Calculated properties

Compound & Space group & System & Theory & Remark & Result \\
\hline
ZnS (zinc sulfide) & P6_3mc, No. 186 & wurtzite structure, in tension along [2-1-10], other stresses relaxed & r²SCAN & - & lowest phonon frequency at 22.5% tensile strain (small-supercell wavevectors, translational modes excluded, negative if imaginary) 0.85 THz \\
Be-Si co-doped wurtzite GaN with 8.33% Be and 8.33% Si on the cation sites & - & stress-free, one quasi-random Ga40Be4Si4N48 cell, uniform polarization reversal through the layered hexagonal structure & HSE06 on r2SCAN+rVV10 geometries & - & theoretical band gap Eg (at the transition state) 2.88 eV \\
a-InZnO (In:Zn = 5:1) & - & In atom (neighbours O at 2.05, 2.08, 2.15, 2.43 and 2.45 Å; H at 1.90 Å; nearest metal In at 3.13 Å; 1.9 Å from the defect) at an O vacancy holding one H (charge +1; as H on metal; the missing O was bonded to 4 In; nearest metals In at 2.0 Å, In at 2.3 Å, In at 2.5 Å, In at 2.9 Å and Zn at 3.4 Å) & HSE06 on r2SCAN geometries & such values missed their lab check, which had only other elements; a learned potential made the glass & ¹¹⁵In quadrupole coupling C_Q (eQV_zz/h) 182 MHz; electric field gradient asymmetry parameter 0.76 \\
O-covered Ir(111) (0.25 ML, fcc sites, 2×2) & - & Cl atom (bonded to Mo, and to Ir of the surface; Cl-Mo 2.54 Å, Cl-surface Ir 2.41 Å) of intact adsorbed MoOCl4, coverage 0.98 per nm² & r2SCAN ΔSCF on r2SCAN+rVV10 geometries & its lab check passed, but had no case like this; at best metastable, as a reacted form is lower & binding energy of the Cl 2p3/2 photoemission line (zero at the Fermi level, calibrated using one measured line) 198.09 eV \\
4H-SiC & - & As-H pair (As(Si)–H(i)), on the quasi-cubic site of Si, net spin 1 μB at charge +1 and 0 μB at charge 0, in a metastable form at charge +1 & r²SCAN & one charge is never the lowest (negative U); such energies were too low in their lab check & vertical photoluminescence energy for electron capture at charge +1 1.72 eV; vertical photoionisation energy for hole release from charge state +1 0.88 eV \\
polar orthorhombic HfO2 & Pca2_1, No. 29 & Ir replacing Hf (IrHf) & HSE & spin-orbit coupling matters here, and is left out; less sure for a partly filled d or f shell; an unsure finite-size correction; the host's gap may be too narrow & charge-state transition level (3-/5-) referenced to the VBM 4.99 eV; charge-state transition level (3-/5-) under the CBM 1.11 eV \\
second transition state in the aqueous cleavage of the Si-O bond of Si(OSiH3)(CH3)2-OSiH3 (a cluster model of a low-k organosilicate) by water (helped by NH3) & - & 3 further explicit waters, etchant at 1 mol/L, associative path; at this point: Si-O breaks & B3LYP-D4/C-PCM & - & Si(central)–O(leaving) bond length 2.289 Å; imaginary frequency magnitude 138 cm^-1 \\
surface reaction SiHF3* → SiHF2* + F* over ZrSi2(021), Si-terminated, axes c < a < b & - & - & rev-vdW-DF2 & this method missed its lab check; DFT didn't follow the whole path & Ea from the adsorbed reactant 0.44 eV; transition-state energy relative to the gas-phase reactant 0.23 eV \\
the aqueous cleavage of the Si-C bond of Si(OH)3-CH3 (a cluster model of a low-k organosilicate) by HF2⁻ & - & 1 further explicit water, etchant at 1 mol/L, associative path & ωB97M-V/C-PCM//B3LYP-D4 & this method missed its lab check; the change with temperature is unreliable; B3LYP-D4 and ωB97M-V disagree, so the saddle may be misplaced; with so few waters the barrier may be far off & log10(k_Eyring/s⁻¹) per bond at 80 °C with 1 mol/L etchant -11.5 \\
reaction Ru(CH2CHCH2)2(cod)* → Ru(cyclo[CCH2CH2CHCHCH2CH2CH])(CH2CHCH2)2* + H* on Ru(0001) precovered with 7.5 O per nm² & - & 1.59 nm² cell, cod: 1,5-cyclooctadiene & harmonic transition-state theory on optB88-vdW//rev-vdW-DF2 & the same calculation in rev-vdW-DF2 missed its lab check on clean surfaces' barriers; the barrier may be too high, as the path starts above the reactants' lowest state; may be too fast, as any rise to the separated fragments isn't counted & log10(kf/s⁻¹) at 200 °C -1.0; log10(kf/s⁻¹) at 300 °C 1.4; log10(kf/s⁻¹) at 400 °C 3.1 \\
alpha-Al2O3 & R-3c, No. 167 & Tc replacing Al (TcAl), charge +2, spin 1, about C1 symmetry, nucleus: Al with 6 O at 1.81 to 2.04 Å, 2.89 Å from the atom with the most spin & PBEsol on HSE06 geometries & the isotropic part lacks core polarization & isotropic hyperfine parameter a for ²⁷Al 10.8 MHz; ²⁷Al dipolar hyperfine coupling b (A∥ = a_iso + 2b) 1.10 MHz \\
bare hexagonal La2O3(0001) & - & N atom (bonded to 2 C, and to La of the surface) of intact adsorbed pyridine, coverage 0.83 per nm² & r2SCAN ΔSCF on r2SCAN+rVV10 geometries & not checked against measurements & initial-state part of the N 1s shift (relative to N bonded to 2 C in gaseous pyridine) 1.11 eV \\
gaseous GaCl(NH2) & - & name: amidochlorogallium & binary-encounter-Bethe (BEB) theory on G0W0 levels//ωB97X-D3(BJ) & this method missed its lab check & maximum total EI cross section 9.35 Å² \\
amorphous SiO2 with 4.1 Si-CH3 per nm² & - & one impact of a neutral 25 eV Kr atom, incident along the normal, on a line that passes 0.98 Å from H 1.2 Å above the top and 1.54 Å from H 1.4 Å above the top, slab at 0 K, depths below the host's highest atom, negative above it & r2SCAN molecular dynamics & the total energy wasn't well conserved; one trajectory, not a mean; a learned potential made the glass & slab kinetic energy at 50.8 fs 6.49 eV; slab kinetic energy at 64.5 fs 6.26 eV; slab kinetic energy at 174.6 fs 8.78 eV; slab kinetic energy at 349.4 fs 7.44 eV; slab kinetic energy at 489.4 fs 5.68 eV; slab kinetic energy at 668.7 fs 4.50 eV \\
Nb(CH3)3Cl2* → Nb(CH3)3Cl* + Cl* on the Si-terminated NbSi2(10-12) surface with 6.5 CH3/nm² preadsorbed & - & 1.53 nm² cell & rev-vdW-DF2 & this method missed its lab check on clean surfaces' barriers; the barrier may be far too high, as the path may not begin at the reactant's lowest pose; the surface itself rearranges; the layer rearranges into a higher form than its reference, and a lower one may exist; may include a further rebuilding of the surface; no saddle was found on the path; it binds differently on the clean surface & shift in the gas-referenced energy maximum of the proposed path relative to the clean surface 2.68 eV \\
RhCl3 + CH3CH(CH3)OH → Rh(CH3CH(CH3)O)Cl2 + HCl (protonolysis, gas phase) & - & - & collision-limit rate theory on PW6B95-D3(BJ)//ωB97X-D3(BJ) & the same calculation in ωB97M-V missed its lab check on rates; no saddle was found, and the real rate may be far lower; a ground state's spin is unsure & upper bound on log10 k_HPL at 100 °C (k in cm³/molecule/s) -12.2; upper bound on log10 k_HPL at 200 °C (k in cm³/molecule/s) -12.0; upper bound on log10 k_HPL at 300 °C (k in cm³/molecule/s) -11.9; upper bound on log10 k_HPL at 400 °C (k in cm³/molecule/s) -11.7 \\
Co & P6_3/mmc, No. 194 & in shear on (11-22) along [-1-123], other stresses relaxed & GGA-PBEsol & - & ε⊥ (normal to the slip plane) at shear strain γ = 14.9% 3.7 %; ε⊥ (normal to the slip plane) at shear strain γ = 15.8% 4.1 %; ε⊥ (normal to the slip plane) at shear strain γ = 17.5% 5.1 % \\
wurtzite GaN & - & Li-P pair (LiGa–PN), in its lowest form at each charge & r²SCAN & not checked against measurements & relaxation volume (charge state -2, electron reservoir at the VBM) 13.5 Å^3; ΔV_rel (q = -2, EF = EC) 2.0 Å^3; biaxial strain coefficient of the formation energy ((001) plane, tensile strain positive) in charge state -2, Fermi energy at the valence-band maximum -218 meV/%; rate of change of formation energy with axial tensile strain, stress applied along [100] only, charge -2, electron chemical potential at the valence band maximum -74 meV/% \\
V_O near the SiO2/Si0.75Ge0.25(001) interface, Si0.75Ge0.25 strained to Si & - & 5.6 Å into the amorphous SiO2 from interface 1 & HISS & one site in one model; shallow levels aren't counted & stable charge state for EF from EV to EC in Si0.75Ge0.25 0.00 e \\
adsorbed RuO3 on Al/Ru-terminated RuAl(110) & - & - & r2SCAN+rVV10//rev-vdW-DF2 & the same calculation in rev-vdW-DF2 missed its lab check on binding energies; some starts fell apart, so it may be short-lived; the slab's lower magnetic state isn't used & adsorption free energy in the harmonic approximation at 200 °C and 10 Pa -4.50 eV; adsorption free energy in the harmonic approximation at 300 °C and 10 Pa -4.22 eV; adsorption free energy in the harmonic approximation at 400 °C and 10 Pa -3.94 eV \\
gaseous Rh(C5Me5)(CO) & - & name: carbonyl(pentamethylcyclopentadienyl)rhodium & binary-encounter-Bethe (BEB) theory on G0W0 levels//ωB97X-D3(BJ) & not checked against measurements; a ground state's spin is unsure & maximum total EI cross section 37.9 Å²; peak position of the electron-impact ionization cross section 73 eV \\
Si-O bond cleavage of cluster Si(CH2NH2)(OH)2-OSiH3 (modelling a low-k film or a silane monolayer) by aqueous HF with H3O⁺ & - & 3 further explicit waters, etchant at 1 mol/L, its parts already together, associative path & ωB97M-V/SMD//B3LYP-D4 & this method missed its lab check & ΔG‡ at 25 °C (maximum rise in G from the reactants or any prior minimum) 26.4 kJ mol⁻¹; per-bond log10 TST rate (rate in s⁻¹) for 1 M preassociated etchant at T = 25 °C 8.2 \\
bare TiC(100) & - & ordered monolayer of the thiol C6H6S (R-SH → RS* + ½ H2, R = phenyl), 3.57 molecules per nm², 1 per cell & rev-vdW-DF2 & this kind of calculation missed its lab check; such changes were mostly too negative & work function change upon coating -1.61 eV \\
bare C54-TiSi2(001) & - & C atom (bonded to 2 H, and to 2 Si and Ti of the surface) of intact adsorbed CH2, coverage 0.64 per nm² & RPBE ΔSCF on r2SCAN+rVV10 geometries & its lab check passed, but had no case like this; the thin slab distorts; the surface is metastable, as it has a lower form & binding energy of the C 1s photoemission line (zero at the Fermi level, calibrated using one measured line) 284.37 eV \\
Al3Sc intermetallic & Pm-3m, No. 221 & Sb diffusion by exchange with a vacancy, on Al's site, paired with a vacancy of Al & optB86b-vdW on r2SCAN geometries & not checked against measurements; activation energies built on it missed their lab check & activation energy for migration in three dimensions 1.09 eV; highest transition-state energy among the impurity hops, referenced to the ground-state impurity–vacancy complex 0.93 eV \\
a single Cu adatom on Mo(211) & - & - & transition-state theory on r2SCAN+rVV10 & this method missed its lab check on barriers; the slab's magnetism may be an artefact; the prefactor is assumed, and may be tenfold off & exchange frequency per pathway with a surface atom at 25 °C 1.3e-17 s⁻¹; exchange frequency per pathway with a surface atom at 100 °C 9.7e-12 s⁻¹; exchange frequency per pathway with a surface atom at 250 °C 4.9e-05 s⁻¹; exchange frequency per pathway with a surface atom at 400 °C 0.26 s⁻¹ \\
interstitial F in amorphous In-Zn-O with an In/Zn atomic ratio of 1/1 & - & mean over sites & HSE06 + transition-state theory with r2SCAN prefactors & a learned potential made the glass; not checked against measurements; a lower hop is often missed; one hop doesn't show how mobile it is; leaves out hops that are too fast for the theory, which lowers the mean & log₁₀ of the minimum-barrier F site-to-site hop rate (per s), charge -1, at 100 °C -1.6; log₁₀ of the minimum-barrier F site-to-site hop rate (per s), charge -1, at 250 °C 2.5; log₁₀ of the minimum-barrier F site-to-site hop rate (per s), charge -1, at 400 °C 4.7 \\
perovskite-type SrZrO3/BaZrO3 superlattice with (111) interfaces & - & 1 and 1 cation planes in turn, stress-free, space group Pmn21 & r2SCAN+rVV10 & not checked against measurements & O contribution to the valence band maximum 0.97; normalised weight w_Zr at the conduction band edge 0.86; normalised weight w_O at the conduction band edge 0.07 \\
migration of the B atom from a deeper site toward the Si-terminated (011) surface of PtSi & - & axes b < a < c, 1.3 B atoms/nm², from its most stable site 2.37 to 4.73 Å deep to that up to 2.37 Å deep & RPBE on rescaled rev-vdW-DF2 geometries & not checked against measurements; a host atom moved far off its site & overall barrier height excluding zero-point energy 0.96 eV \\
h-BN-like Al0.67Sc0.33N with 16.7% Y substitution on the cation sublattice, layers constrained to be planar & - & clamped to the wurtzite phase's (0001) plane at 0% biaxial strain, one quasi-random Al24Sc16Y8N48 cell & r2SCAN+rVV10 & not checked against measurements & unit-cell dimension a 3.404 Å; lattice constant c 4.639 Å \\
Ge(111)-H surface with 6.4 nm⁻² of additional adsorbed H on top of one H per top Ge atom & - & removal of one surface atom as GeH4(g), 1.25 nm² cell & RPBE//r2SCAN+rVV10 & not checked against measurements; a rebuilt layer, which a real surface needn't reach; an upper bound & ΔE_rem (minimum over sites found, any ligands supplied by the surface) 0.43 eV \\
gaseous ICl3 & - & name: iodine trichloride & binary-encounter-Bethe (BEB) theory on G0W0 levels//ωB97X-D3(BJ) & this method missed its lab check & maximum total EI cross section 15.6 Å² \\